Simulation summary

[r2SCAN+rVV10] polar orthorhombic (Pca21) Hf0.25Zr0.75O2 with Ba on 3.12% of the cation sites and compensating vacancies on 1.56% of the O sites, stress-free, one quasi-random Zr24Hf7BaO63 cell: mean Born charge of barium = 2.86 e, mean Born charge of zirconium = 5.32 e, mean Born charge of hafnium = 5.29 e, mean Born charge of oxygen = -2.66 e